{"compound": "NbPdCu", "space_group": "I4mm", "method": "r2SCAN meta-GGA", "bare Drude plasma energy [eV]": 5.95, "lowest of the three principal unscreened plasma energies [eV]": 5.18, "lowest-energy plasmon [eV]": 12.19, "plasmonic FOM (−Re ε/Im ε) at 633 nm": 0.63, "solar absorptance of an opaque sample [%]": 32, "daylight transmission at 10 nm thickness [%]": 24}